Calculated properties

formula, symmetry, theory, long-wavelength index of refraction, high-frequency relative permittivity, real part of the complex refractive index at 589 nm, optical birefringence (λ → ∞), optical birefringence at 589 nm, reciprocal dispersive power
Ca5SiO4(AsO4)2, P212121, r2SCAN shifted to the HSE06 gap, 1.69, 2.87, 1.71, 0.014, 0.014, 57